L12 TiPt3 (space group #221), holes by HSE06 + spin-orbit coupling → S at carrier concentration 1e+18 cm⁻³ and T = 600 K -32 uV/K, S at carrier concentration 1e+19 cm⁻³ and T = 600 K -32 uV/K, S at carrier concentration 1e+20 cm⁻³ and T = 600 K -30 uV/K, S at carrier concentration 1e+21 cm⁻³ and T = 600 K 5 uV/K
CsLiN2H4S2O6 (space group #2), electrons by HSE06 + spin-orbit coupling → S at carrier concentration 1e+18 cm⁻³ and T = 600 K -500 uV/K, S at carrier concentration 1e+19 cm⁻³ and T = 600 K -304 uV/K, S at carrier concentration 1e+20 cm⁻³ and T = 600 K -129 uV/K
AgHg2BSe4 (space group #82), electrons by HSE06 + spin-orbit coupling → S at carrier concentration 1e+18 cm⁻³ and T = 600 K -272 uV/K, S at carrier concentration 1e+19 cm⁻³ and T = 600 K -113 uV/K
La2SiO4(CO3) (space group #2), holes by r2SCAN + spin-orbit coupling → S at carrier concentration 1e+18 cm⁻³ and T = 600 K 719 uV/K, S at carrier concentration 1e+19 cm⁻³ and T = 600 K 521 uV/K, S at carrier concentration 1e+20 cm⁻³ and T = 600 K 324 uV/K, S at carrier concentration 1e+21 cm⁻³ and T = 600 K 136 uV/K